Simulation summary

Crystal; System; Method; Shortest P-Rh distance from the solute [Å]; Shortest P-Al distance from the solute [Å]; Bader charge of the P solute [e]; Voronoi volume of the P solute [Å³]
substitutional P on the Al site at the Σ3 (112)[1-10] symmetric tilt grain boundary of CsCl-type RhAl; most stable site, solute coverage of 1 atom per 0.87 nm²; DFT (r2SCAN); 2.40; 2.67; -0.31; 12.9